First-principles data

compound & space group & method & remark & bulk modulus [GPa] \\
\hline
Sc6FeZn5 & Immm & GGA-PBEsol & - & 90 \\
La$_{2}$BiSn$_{3}$O$_{6}$Br$_{3}$ & Cm, #8 & MACE-MPA-0 (machine-learned potential) & - & 47 \\
Pt2Fe2NiSi2 & Cm & SevenNet-0 (machine-learned potential) & - & 190 \\
K$_{3}$Rb$_{2}$AuO$_{2}$Te & P$\bar{4}$m2, #115 & MACE-MPA-0 (machine-learned potential) & - & 24 \\
FeRhNi2 & P4/mmm & GGA-PBEsol & - & 231 \\
monoclinic Hg₆TeSSe₄ & Cm, monoclinic & PET-OMAD-S (machine-learned potential) & - & 49 \\
ZnCd5SnO8 & Immm & SevenNet-l3i5 (machine-learned potential) & doubtful: the cell is unstable against strain in DFT & 103 \\
ordered Cs$_{0.5}$Rb$_{0.5}$Ag$_{3}$Te$_{2}$ & C2/m, #12 & HSE & - & 9 \\
Mg$_{3}$HfTi$_{2}$N$_{6}$ & C2/m, #12 & SevenNet-l3i5 (machine-learned potential) & - & 200 \\
Hg$_{3}$In$_{2}$GaTe$_{3}$I$_{3}$ & P31m, #157 & MACE-MPA-0+D3(BJ) (machine-learned potential) & - & 20 \\
TiV$_{5}$Pt$_{2}$ & P$\bar{4}$m2, #115 & MACE-MPA-0 (machine-learned potential) & - & 181 \\
Z-phase TaCrN & P4/nmm & r²SCAN & - & 320 \\